{"compound": "Hf3NiGa2Al3", "space_group": "P-62m", "method": "r2SCAN", "second-order elastic constant C11 [GPa]": 224, "second-order elastic constant C12 [GPa]": 82.7, "second-order elastic constant C13 [GPa]": 97.1, "second-order elastic constant C33 [GPa]": 229, "second-order elastic constant C44 [GPa]": 120}
{"compound": "Sr2CaPd7B2", "space_group": "R-3m", "method": "r2SCAN", "second-order elastic constant C11 [GPa]": 184, "second-order elastic constant C12 [GPa]": 82.1, "second-order elastic constant C13 [GPa]": 54.4, "second-order elastic constant C33 [GPa]": 176, "second-order elastic constant C44 [GPa]": 32.2, "second-order elastic constant C14 [GPa]": 6.3}
{"compound": "aluminogermanate sodalite Na4Al3Ge3O12Br", "method": "r2SCAN", "second-order elastic constant C11 [GPa]": 80.5, "second-order elastic constant C12 [GPa]": 44.6, "second-order elastic constant C44 [GPa]": 31.1}
{"compound": "CoRh5Zn4", "space_group": "P4/mmm", "method": "r2SCAN", "second-order elastic constant C11 [GPa]": 272, "second-order elastic constant C12 [GPa]": 166, "second-order elastic constant C13 [GPa]": 166, "second-order elastic constant C33 [GPa]": 266, "second-order elastic constant C44 [GPa]": 116, "second-order elastic constant C66 [GPa]": 118}